First-principles data

non-crystalline In–Ga–Zn oxide with [In]:[Ga]:[Zn] = 1:2:1, O vacancy (charge +1; the missing O was bonded to 2 Ga and 1 Zn; nearest metals Zn at 1.8 Å, Ga at 1.9 Å, Ga at 2.3 Å, Ga at 2.9 Å and Ga at 3.6 Å) by r²SCAN (remark: not checked against measurements; a learned potential made the glass; this form is never the stable one in HSE06) → second-moment width √M2 of the full In, Ga and H ESR hyperfine envelope 78.8 mT, second-moment width √M2 of the full In, Ga and H ESR hyperfine envelope omitting the nucleus with the largest share of M2 16.5 mT, spin-density participation ratio normalised to a cell of about 170 atoms 0.036
amorphous gallium-zinc oxide (2:1 Ga:Zn), O vacancy (charge +1; the missing O was bonded to 2 Ga and 1 Zn; nearest metals Ga at 1.9 Å, Zn at 2.3 Å, Ga at 2.4 Å, Ga at 2.9 Å and Ga at 3.3 Å) by r²SCAN (remark: not checked against measurements; a learned potential made the glass; this form is never the stable one in HSE06) → second-moment width √M2 of the full In, Ga and H ESR hyperfine envelope 103.1 mT, second-moment width √M2 of the full In, Ga and H ESR hyperfine envelope omitting the nucleus with the largest share of M2 3.0 mT, spin-density participation ratio normalised to a cell of about 170 atoms 0.027
InGaZnO₄ in a low-density amorphous state at 5.53 g/cm³, interstitial H (charge 0; as H on metal; nearest metals Zn at 1.8 Å, In at 2.2 Å, In at 3.0 Å, Zn at 3.1 Å and Zn at 3.3 Å) by LAK on r²SCAN geometries (remark: not checked against measurements; a learned potential made the glass; the structure isn't a minimum in HSE06; this form is never the stable one in HSE06) → second-moment width √M2 of the full In, Ga and H ESR hyperfine envelope 23.9 mT, second-moment width √M2 of the full In, Ga and H ESR hyperfine envelope omitting the nucleus with the largest share of M2 18.7 mT, spin-density participation ratio normalised to a cell of about 170 atoms 0.027
amorphous In-Ga-Zn oxide (In:Ga:Zn = 1:3:6), O vacancy (charge +1; the missing O was bonded to 4 Zn; nearest metals Zn at 1.9 Å, Zn at 2.0 Å, Zn at 2.3 Å, Zn at 2.5 Å and Zn at 2.6 Å) by LAK on r²SCAN geometries (remark: not checked against measurements; a learned potential made the glass; it may ionize in a larger cell; this form is never the stable one in HSE06) → second-moment width √M2 of the full In, Ga and H ESR hyperfine envelope 20.6 mT, second-moment width √M2 of the full In, Ga and H ESR hyperfine envelope omitting the nucleus with the largest share of M2 14.0 mT, spin-density participation ratio normalised to a cell of about 150 atoms 0.102
non-crystalline In–Ga–Zn oxide with [In]:[Ga]:[Zn] = 1:4:1, O vacancy (charge +1; the missing O was bonded to 3 Ga; nearest metals Ga at 1.8 Å, Ga at 2.0 Å, Ga at 2.2 Å, Zn at 2.9 Å and Ga at 2.9 Å) by HSE06 on r²SCAN geometries (remark: not checked against measurements; a learned potential made the glass; it may ionize in a larger cell; this form is never the stable one in HSE06) → second-moment width √M2 of the full In, Ga and H ESR hyperfine envelope 83.0 mT, second-moment width √M2 of the full In, Ga and H ESR hyperfine envelope omitting the nucleus with the largest share of M2 16.5 mT, spin-density participation ratio normalised to a cell of about 170 atoms 0.034
amorphous In-Ga-Zn oxide (In:Ga:Zn = 1:3:2), O vacancy (charge +1; the missing O was bonded to 2 Ga and 1 Zn; nearest metals Ga at 1.7 Å, Ga at 1.8 Å, Zn at 2.0 Å, Ga at 2.7 Å and Zn at 3.4 Å) by r²SCAN (remark: not checked against measurements; a learned potential made the glass; this form is never the stable one in HSE06) → second-moment width √M2 of the full In, Ga and H ESR hyperfine envelope 65.7 mT, second-moment width √M2 of the full In, Ga and H ESR hyperfine envelope omitting the nucleus with the largest share of M2 9.0 mT, spin-density participation ratio normalised to a cell of about 170 atoms 0.047
amorphous In-Ga-Zn oxide (In:Ga:Zn = 3:1:1), interstitial H (charge 0; as H on metal; nearest metals Zn at 1.7 Å, In at 1.9 Å, In at 3.4 Å, In at 3.5 Å and Zn at 3.6 Å) by LAK on r²SCAN geometries (remark: not checked against measurements; a learned potential made the glass; the structure isn't a minimum in HSE06; this form is never the stable one in HSE06) → second-moment width √M2 of the full In, Ga and H ESR hyperfine envelope 14.5 mT, second-moment width √M2 of the full In, Ga and H ESR hyperfine envelope omitting the nucleus with the largest share of M2 12.9 mT, spin-density participation ratio normalised to a cell of about 170 atoms 0.055
non-crystalline In–Ga–Zn oxide with [In]:[Ga]:[Zn] = 2:1:1, interstitial H (charge 0; as H on metal; nearest metals Zn at 1.7 Å, In at 2.5 Å, Ga at 2.6 Å, In at 2.7 Å and In at 2.7 Å) by LAK on r²SCAN geometries (remark: not checked against measurements; a learned potential made the glass; this form is never the stable one in HSE06) → second-moment width √M2 of the full In, Ga and H ESR hyperfine envelope 19.7 mT, second-moment width √M2 of the full In, Ga and H ESR hyperfine envelope omitting the nucleus with the largest share of M2 13.4 mT, spin-density participation ratio normalised to a cell of about 170 atoms 0.037